With r2SCAN+rVV10, we obtain for the etch step H(g) → H (on the site's neighbour Si), with none of the surface's bonds parted (the first reaction of H• near the Si-Si back bond of (*O)(*Si)(*SiH)SiH; O inserted in one of its back bonds) on Si(100)-(2×1), with one H on each dimer atom (1.18 nm² cell) a zero-point correction to the reaction energy (from the separated reactants to the product) of 0.15 eV.